Computed values

Q: What does PBE give for rhombohedral Li₂MgMn₃O₈ [R3̄m]?
A: The volume is 10 Å³ per atom.

Q: What does PBE give for cubic AgCu₂Sn [Fm3̄m] (under biaxial strain of +1.5% in the (111) plane)?
A: The density of states within about 0.2 eV of the Fermi level is 0.232 states/eV per atom, the mean Fermi velocity is 11.40 10⁵ m/s, the energy relative to the unstrained cell is 3.699 meV/atom and the mean in-plane stress, positive in tension is 2.477 GPa.

Q: What does PET-OMat-S (machine-learned potential) give for rhombohedral In₅B₂P₄As₃ [R3m]?
A: The elastic constant C44 is 26.87 GPa.

Task: estimate the PBEsol result for L12 ScIr₃.
Answer: density of states within about 0.2 eV of the Fermi level 1.005 states/eV per atom and mean Fermi velocity 4.180 10⁵ m/s